diamond cubic Si [#227], Te–Al defect pair (Te_Si–Al_Si), charge +1, atom: Te with 3 Si at 2.60 Å and 1 Al at 2.69 Å, part of the defect by HSE06 ΔSCF on r²SCAN geometries (remark: such values missed their lab check, which had only other elements; one k-point can split like atoms by about 0.3 eV) -> Te 3d core-level shift with respect to Te_Si in the +2 charge state -0.57 eV